Calculated properties

ordered Al0.5Ga0.5P (Pmn21, #31) was studied in HSE06 (remark: doubtful: it includes the strain energy of another functional's geometry), where its alloy formation enthalpy from the P42/mnm parent compounds AlP and GaP equals 2.987 meV per atom.